DFT results

Q: What does r2SCAN+rVV10 with HSE06 band edges give for Pd(111) on ZrSiO4(100) (zircon structure)?
A: The electron barrier is 2.59 eV.

Task: estimate the r2SCAN+rVV10 with HSE06 band edges result for a film of F-43m boron nitride (100) on P43212 zinc diphosphide (001).
Answer: valence offset (film less substrate) -2.12 eV and conduction offset (film less substrate) 1.55 eV

Q: What does r2SCAN+rVV10 give for the iron (110)–strontium molybdate (112) (scheelite type) interface?
A: The spacing is 1.13 Å.

Task: estimate the r2SCAN+rVV10 with HSE06 band edges result for a film of Fm-3m barium oxide (100) on Pnma gadolinium scandate (001) (remark: 4f levels left out).
Answer: valence offset (film less substrate) 0.650 eV and conduction offset (film less substrate) -2.41 eV

Task: estimate the r2SCAN+rVV10 with HSE06 band edges result for Fm-3m Tl2PtCl6(111) on P41212 SiO2(001), fit 3.
Answer: valence offset (film less substrate) 1.25 eV and conduction offset (film less substrate) -3.74 eV

Q: What does r2SCAN+rVV10 give for the F-43m gallium arsenide (110)/P42/mnm germanium dioxide (110) interface?
A: The work of separation is 0.638 J/m², the shortest distance across is 1.93 Å and the interface dipole is -1.56 eV.

Q: What does r2SCAN+rVV10 give for Pm-3m Pd3Sn(100) on Pm-3m KMnF3(100)?
A: The shortest distance across is 2.46 Å and the interface dipole is 0.721 eV.

Task: estimate the r2SCAN+rVV10 result for the Pnma Sr2Sn (001)/Fd-3m silicon (100) interface.
Answer: work of separation 1.58 J/m², shortest distance across 2.70 Å and interface dipole -1.98 eV